crystal, symmetry, system, functional, density of states within about 0.4 eV of the Fermi level [states/eV per atom]
HfNb2Mo3N6, "P312, trigonal", -, r²SCAN, 0.369
TiNb2TaC4, "P4/mmm, tetragonal", "neutral C-site vacancy (V_C) (next to 2 Nb, 2 Ta and 2 Ti), supercell of 32 atoms", PBEsol, 0.332
SrNiSi, P213, -, r²SCAN, 0.299
ScTe, P63/mmc, -, PBEsol, 0.624